First-principles data

formula  symmetry  case  method  remark  result
low-density a-InGaZnO4 model with ρ = 5.53 g·cm⁻³  -  19 O atoms (those within 4 Å of the defect) at an O vacancy holding one H (charge -1; as H on metal; the missing O was bonded to 4 In; nearest metals In at 1.9 Å, In at 2.0 Å, In at 2.5 Å, In at 2.7 Å and Ga at 3.6 Å)  r2SCAN  not checked against measurements; a learned potential made the glass; metals trap two of the electrons, and in HSE06 such forms are almost never as stable as charge +1; includes a lasting rearrangement of the glass; without the cell's charged background, about 0.2 eV higher per unit of positive charge  mean O 1s ΔBE (initial state, same atoms, defective minus defect-free) -0.16 eV
bare NiAl(110)  -  W atom (in C5O5W; bonded to 5 C, and to Al and Ni of the surface) of reacted W(CO)6 (split into C5O5W (on Al and Ni) and CO (on Ni)), coverage 1.08 per nm²  r²SCAN+rVV10  other products may be lower  shortest W–C bond length 1.99 angstrom; maximum bond distance r_max(W–C) 2.07 angstrom; W–Al(surf) bond length 2.83 angstrom; W–Ni(surf) bond length 2.87 angstrom; height z (z = 0 at the top heavy atom of the adsorbate-free surface) 2.3 angstrom
Al-terminated θ-CuAl2(110) with 8.0 C atoms per nm², deposited at random and annealed  -  mean of 2 samples, cut with its top layer 1.35 Å above the next (Al) layer, termination variant 1, 163 Å² surface cell  r2SCAN  -  average Al–C bond length between deposited atoms and the substrate 2.05 angstrom; average Cu–C bond length between deposited atoms and the substrate 2.30 angstrom
amorphous In-Ga oxide (In:Ga = 1:5)  -  O atom (bonded to 3 Ga; 2.62 Å from the defect) at an O vacancy holding two H (charge 0; as two H on metals; the missing O was bonded to 3 Ga; nearest metals Ga at 2.0 Å, Ga at 2.0 Å, Ga at 2.5 Å, Ga at 3.2 Å and Ga at 3.6 Å)  HSE06 on r²SCAN geometries  such values missed their lab check; a learned potential made the glass; the sign means little, as η is near 1  NQCC C_Q for ¹⁷O 3.94 MHz
clean (100) facet of the cubic polymorph of TaN (distorted structure)  -  B atom (in B2H6; bonded to 4 H, and to Ta of the surface) of reacted B2H6 (rearranged), at a coverage of 0.65/nm²  PBEsol ΔSCF on r²SCAN+rVV10 geometries  not checked against measurements; the thin slab distorts; the surface is metastable, as it has a lower form; the slab is probably too thin, so it may be 0.4 eV off; other products may be lower  chemical shift of the boron 1s binding energy relative to B with 4 H and one B as neighbours in B2H6 vapour after adding the work function of the surface without adsorbate -3.85 eV
Si(100)-(2×1) with one OH and one H coadsorbed on each dimer in a non-alternating arrangement along the row  -  surface Si atom (bonded to 3 Si, and to N of the adsorbate; 2.8 Å below the adsorbate-free surface's top heavy atom) beside reacted NF3 (split into N (on Si) and 3 × F (on Si)), at a coverage of 0.85/nm²  r²SCAN on r²SCAN+rVV10 geometries  other products may be lower  Bader effective charge of silicon in the ground state 0.80 e; Bader charge of Si with the core hole (hole charge included) -0.41 e
IrF4 adsorbed on Al/Ir-terminated IrAl(110)  -  -  rev-vdW-DF2  -  nearest-neighbor distance from adsorbate Ir to surface Ir 2.50 angstrom; d_min(F–Al), adsorbate F to surface Al 1.87 angstrom; intra-adsorbate Ir–F bond length 2.06 angstrom
alpha-quartz SiO2  P3221  Sn on Si's site next to a vacancy of O, charge -1, spin 1/2, about C1 symmetry, nucleus: O with 2 Si at 1.61 to 1.64 Å, 3.66 Å from the atom with the most spin  PBEsol on HSE06 geometries  -  a_iso(¹⁷O) -27.9 MHz; A_dip(¹⁷O) (A∥ = A_iso + 2A_dip) -3.33 MHz; e²qQ/h for ¹⁷O -4.89 MHz; spin-up minus spin-down electron count in the atom's Voronoi cell 0.021 electrons
OH-covered wurtzite CoO(0001) (5.7 bridging OH/nm²) as a model for the native oxide on Co  -  reaction [C5H7O2]* + Hf(NMe2)4 → NMe2* + [C5H7O2]Hf(NMe2)3* (Hf(NMe2)4 = tetrakis(dimethylamido)hafnium) at a full inhibitor layer of acetylacetone (enol) (bound by Hacac + OH* → C5H7O2* + H2O; 2.8 per nm²), in-plane cell area 1.40 nm²  HSE06-D3(BJ)//r²SCAN+rVV10  not checked against measurements; a surface atom is drawn up, over an unknown barrier; other bonds change too  reaction energy with the products still adsorbed, referenced to the separated reactants 0.72 eV
AuAl2 (gold dialuminide)  Fm-3m  gold vacancy (V(Au))  RPBE  the same calculation in r2SCAN missed its lab check on diffusion in compounds  E_mig 1.49 eV; Ea of diffusion including the defect formation energy, stoichiometric compound at 300 °C 3.33 eV
PdP3 (palladium triphosphide)  Im-3  r2SCAN-optimized geometry  HSE06 + Boltzmann transport with a constant relaxation time  the same calculation in r2SCAN missed its lab check on Hall coefficients for a constant mean free path  ordinary Hall coefficient R0 in the weak-field limit at 295 K (negative for electron-like carriers) 4.79 ×10⁻¹⁰ m³/C
Cu (copper)  Fm-3m  Al randomly substituted for Cu, N_defects/N_sites = 2.9/100  PBEsol  -  ρ 9.11 g cm⁻³; volumetric strain with respect to the ideal crystal with an equal number of sites (error bar of at least 0.5 percentage points) 1.1 %
trivalent silicon defect (neighbors: 2 Ge + 1 O) near the interface of Si-lattice-matched strained Si0.75Ge0.25(001) with a HfO2-on-SiO2 dielectric  -  0.4 Å into the Si0.75Ge0.25 from interface 4, the lower (001) face of Si0.75Ge0.25 against SiO2, total charge +1, reaction: Si-H + H in a bond of the channel → bare Si + H2  r²SCAN + harmonic transition-state theory  one path at one site in one model; only H's modes are counted; no tunnelling; the same calculation in HSE06 missed its lab check  forward-rate isotope ratio, H over D, at T = 125 °C 2.1; forward-rate isotope ratio, H over D, at T = 400 °C 1.7; reverse-rate isotope ratio, H over D, at T = 125 °C 2.7; reverse-rate isotope ratio, H over D, at T = 400 °C 2.2
amorphous 2:1:1 indium-gallium-zinc oxide  -  Ga atom (bonded to 4 O at 1.82 to 1.88 Å), defect-free, melt-quenched sample 4  r2SCAN  such values missed their lab check; a learned potential made the glass  ⁷¹Ga quadrupole coupling constant (C_Q) 5.9 MHz; η (EFG) 0.89
Al2/Rh(111)  -  lowest-energy isomer identified, without surface reaction  r²SCAN+rVV10  this method missed its lab check; the slab's magnetism may be an artefact  energy released per atom when isolated adatoms aggregate into the cluster (positive if exothermic) 0.03 eV; ΔE for detaching one adatom to infinite separation on the surface 0.05 eV; formation energy per metal atom (reference: bulk metal) -1.04 eV; binding energy per atom relative to free atoms (positive = bound) 4.77 eV
thermal atomic layer deposition of Mo on Mo(321) from MoO2I2 and H2O, with MoO2I2 dosed first  -  doses: 10 Pa for 2 s then 100 Pa for 10 s, with 5 s purges  a mean-field microkinetic model on rev-vdW-DF2 (worse than guessing on published processes)  this model missed its lab check; every site acts as a step edge in the model; saturation is unsure, as dense layers rebuild the surface; no growth of Mo, with solid MoO2 favoured; that may be false, as this functional puts deposition too far uphill  net Mo gain per ALD cycle at a substrate temperature of 100 °C 0.00 atoms/nm²; net Mo gain per ALD cycle at a substrate temperature of 200 °C 0.00 atoms/nm²; net Mo gain per ALD cycle at a substrate temperature of 400 °C 0.00 atoms/nm²
ferroelectric lithium metaniobate  R3c  titanium substitutional on lithium (Ti(Li))  r²SCAN with HSE06 band edges  less sure for a partly filled d or f shell; the host's gap is unsure; this method missed its lab check  E(3+/2+) - E_VBM 3.88 eV; E_CBM - E(3+/2+) 1.15 eV; E(2+/+) - E_VBM 4.33 eV; E_CBM - E(2+/+) 0.70 eV
InP (F-43m) with Si on 6.25% of the P sites (1.2×10²¹ cm⁻³)  -  periodic array of neutral dopants, at the undoped r2SCAN+rVV10 lattice, no spin-orbit coupling  HSE06 on r²SCAN geometries  not checked against measurements  doping-induced shift of the lowest sublevel of the split valence band edge -0.675 eV; spectral weight of the lowest VBM-derived level 10 %; doping-induced shift of the second-lowest VBM-derived level 0.248 eV; spectral weight of the second-lowest sublevel of the split valence band edge 89 %
the reaction CH3C* → CH3* + C* on Si-terminated MnP-type RhSi(011) (axes b < a < c)  -  -  RPBE//rev-vdW-DF2  -  Ea from the adsorbed reactant 1.70 eV
Al(NMe2)3 adsorbed on Ru(0001), with a full layer of H in fcc hollows  -  coverage 0.99 per nm², intact  r²SCAN+rVV10  a bond of the surface opens  d_min(Al_ads-Ru_surf) 2.63 angstrom; d_min(N_ads-Ru_surf) 2.44 angstrom; largest Al-N bond length change upon adsorption 0.120 angstrom; largest C-N bond length change upon adsorption 0.022 angstrom; largest C-H bond length change upon adsorption -0.017 angstrom
hydroxylated m-ZrO2(-111) slab with 4.5 bridge-bonded OH per nm² of surface  -  C atom (in C6H5S; bonded to 2 C and S) of reacted PhSH (split into C6H5S (on Zr) and H (on O)), at a coverage of 0.75/nm²  r²SCAN on r²SCAN+rVV10 geometries  other products may be lower  Bader effective charge of carbon in the ground state -0.20 e; Bader charge of C with the core hole (hole charge included) -1.22 e; screening electrons gained by the adsorbate with the core hole (Bader count, which overstates charge transfer) 0.17
amorphous TiO2 with 4.1 OH per nm²  -  MoCl5 adsorbed on a full inhibitor layer of acetylacetone (enol) (bound by Hacac + OH* → C5H7O2* + H2O; 2.0 per nm²), 1.46 nm² cell, gas at 10 Pa  transition-state theory on rev-vdW-DF2//r²SCAN+rVV10  not checked against measurements; one patch of a glass that a learned potential made; with estimated vibrations  log10 of the fractional coverage of physisorbed or chemisorbed intact molecules in equilibrium with the gas at 400 °C, not counting reactions -8.0
an isolated pair of neutral Al and Si atoms  -  lowest electronic state found, head-on collision, by centre-of-mass energy  scalar-relativistic CCSD(T)  not checked against measurements  distance of closest approach r0 at E = 1000 eV 0.3787 angstrom; distance of closest approach r0 at E = 3000 eV 0.2322 angstrom
gaseous SiOClBr  -  name: bromochlorooxosilicon  PBE0-D3(BJ)//ωB97X-D3(BJ)  -  IP_vert 10.84 eV; adiabatic ionization energy (AIE) 10.36 eV
amorphous In-Zn oxide (In:Zn = 1:3)  -  O atom (bonded to 4 Zn; 3.89 Å from the defect) at an O vacancy (charge 0; the missing O was bonded to 2 In and 2 Zn; nearest metals In at 1.7 Å, Zn at 2.3 Å, In at 2.5 Å, Zn at 2.6 Å and Zn at 3.1 Å)  r2SCAN  such values missed their lab check; a learned potential made the glass; it may ionize in a larger cell; includes a lasting rearrangement of the glass; the sign means little, as η is near 1  NQCC C_Q for ¹⁷O 1.91 MHz; η (EFG) 0.90
bond cleavage in Si3H8* yielding SiH3SiH2SiH2* and H* on the Ni/Si-terminated (111) facet of NiSi decorated with Si adatoms at 2.6 nm⁻²  -  slab cell with a surface area of 1.16 nm²  r²SCAN+rVV10//rev-vdW-DF2  not checked against measurements  energy of reaction with all species adsorbed separately -0.97 eV
amorphous 1:1:2 indium-gallium-zinc oxide  -  In atom (bonded to 5 O and 1 H; to 5 O without the defect; 2.22 Å from the defect) at an O vacancy holding one H (charge +1; as H on metal; the missing O was bonded to 1 In, 1 Ga and 2 Zn; nearest metals Zn at 1.9 Å, Ga at 1.9 Å, In at 2.2 Å, Zn at 2.4 Å and In at 3.4 Å)  r2SCAN  not checked against measurements; a learned potential made the glass; without the cell's charged background, about 0.2 eV higher per unit of positive charge; with the core hole its sign may differ  In 1s binding energy shift without final-state effects, relative to the In average in the defect-free film 0.15 eV; initial-state In 1s core-level shift (CLS) from the same atom's binding energy in the pristine structure 0.08 eV
Si dangling bond backed by three Si atoms near the interface of SiO2 on Si0.75Ge0.25(001) under strain to Si  -  0.8 Å into the Si0.75Ge0.25 from interface 2, total charge 0, reaction: Si• + HF → Si-F + H  HISS  one path at one site in one model; the released atom ends up bonded, not free; the products have a lower arrangement; not checked against measurements  barrier height for the reverse reaction 1.57 eV; reaction energy (negative = exothermic) -0.32 eV
gas-phase dissociative electron attachment e⁻ + Ru(allyl)Cl(CO) → RuCl(CO) + allyl⁻  -  -  r²SCAN-D4//ωB97X-D3(BJ)  not checked against measurements; a ground state's spin is unsure  Eth (thermochemical, 0 K) 3.00 eV
gaseous Te(tBu)2⁺  -  doublet, cation of: bis(tert-butyl)tellurium  ωB97X-D3(BJ)  -  Hirshfeld atomic charge of Te 0.56 e; Hirshfeld charge on each tert-butyl ligand 0.22 e; spin population (Hirshfeld) of the tellurium atom 0.89; Hirshfeld spin population on each tert-butyl ligand 0.06
the gas-phase dissociation GeMe(SiH3)⁻ → GeMe⁻ + SiH3  -  -  ωB97M-V//ωB97X-D3(BJ)  not checked against measurements  E_diss at 0 K 2.94 eV
an extra Ru atom in amorphous La2Si2O7  -  charge 0, mean over cells  r²SCAN+rVV10 on r²SCAN geometries  not checked against measurements; a learned potential made the glass  migration barrier over 10 Å from the lowest-energy site 2.16 eV